Calculated properties

Within r2SCAN, the (10-10) MgGa2 surface (P6_3/mmc, no. 194) (Ga-terminated, with Ga beneath) is found to have a work function of 4.50 eV. Within r2SCAN with HSE06 band edges, N on O's site in InVO4 (Cmcm) (site 8g at 0.24 0.98 0.25) is found to have a zero phonon line (electron capture at charge 0) of 2.42 eV, a relaxation energy (electron capture at charge 0) of 0.83 eV, a mean phonon energy (electron capture at charge 0) of 70 meV, a lower bound on the Huang Rhys factor (electron capture at charge 0) of 11.8, a classical barrier to nonradiative capture (electron capture at charge 0) of 0.76 eV and an emission peak if radiative (electron capture at charge 0) of 1.59 eV. The (001) surface of Sr2FeO3F (P4/nmm) (ending in F over Sr, from the bulk band edges) was studied in r2SCAN+U, where its ionization energy equals 3.94 eV. Within r2SCAN, a random alloy of Al0.633B0.367N (P63mc) is found to have a mixing energy of 240.8 meV/atom, an interaction parameter of 2.074 eV per shared site, a density of 3.36 g/cm³ and a volume above Vegard's law of 1.3 %. Within r2SCAN with HSE06 band edges, Cr replacing Li in Li5La5Si4N12 (P-4b2, no. 117) (Wyck. 2c, x/a = 0, y/b = 0.5, z/c = 0) is found to have an emission width at 300 K (electron capture at charge +2) of 0.56 eV. the (1 0 0) BaSb3 surface (C2/m, no. 12) (Sb-terminated, with 2 Sb beneath) was studied in r2SCAN+rVV10, where its tensile surface stress averaged over directions equals 0.9 N/m. Within HSE06, the (100) surface of AgS2O6F2 (P21/c) (ending in O over SO, from the bulk band edges) is found to have an electron affinity of 7.65 eV. Within r2SCAN, a random alloy of Mn0.233Zn0.767Ni (Pm-3m) (remark: The cell didn't keep the structure that is given, since it was strained by 9%, so its values are those of a distorted form) is found to have a mean lengths of the given structures bonds (Mn–Ni) of 2.50 Å and a mean lengths of the given structures bonds (Zn–Ni) of 2.49 Å. Within r2SCAN+rVV10 with HSE06 band edges, a Se antisite on the Si site in AgAlSiSe4 (I-4, no. 82) (remark: further charges may be stable) is found to have a unpaired electrons (charge 0) of 0.00, a unpaired electrons (charge -1) of 1, a unpaired electrons (charge -2) of 0.00 and a unpaired electrons (charge -3) of 1. Within r2SCAN, V in dilute solid solution in fluorite-type cobalt disilicide (remark: it replaces Si) is found to have a heat of solution at saturation of 0.73 eV and a change of volume of 2.6 Å³ per solute atom. Within HSE06, Ga vacancy in GaAlO3 (R32) (remark: further charges may be stable) is found to have a transition level above valence band (+3/+2) of 0.64 eV, a transition level below conduction band (+3/+2) of 5.40 eV, a transition level above valence band (+2/+1) of 0.98 eV, a transition level below conduction band (+2/+1) of 5.05 eV, a transition level above valence band (+1/-1) of 1.76 eV and a transition level below conduction band (+1/-1) of 4.27 eV. Within r2SCAN, the (0 0 1) Ti4O surface (Pmmm, no. 47) (terminated by half a plane of Ti2O, with 2 Ti beneath) is found to have a tensile surface stress averaged over directions of 0.7 N/m. A S-site vacancy in LaBiCu2O2S2 (P4mm, no. 99) (Wyck. 1a, frac. coords. 0 0 0.51) was studied in r2SCAN with HSE06 band edges (remark: further charges may be stable), where its transition level above valence band (+2/0) equals 0.76 eV and its transition level below conduction band (+2/0) equals 0.66 eV. Within r2SCAN, the (10-10) surface of Sr2H3I (P-3m1) (ending in half a plane of HI over SrH, from the bulk band edges) is found to have an ionization energy of 4.59 eV. Within r2SCAN+rVV10 with HSE06 band edges, F on Se's site in HgZn3Se4 (Pmn21) (site 4b at 0.24 0.66 0.36, in the growth that favours it most) is found to have a formation energy with Fermi level in mid gap of 1.30 eV. Within r2SCAN with HSE06 band edges, a Li interstitial in cubic yttrium oxide (at the defect's most favorable μ limit) is found to have a formation energy with Fermi level at valence band top (charge +1) of -3.73 eV.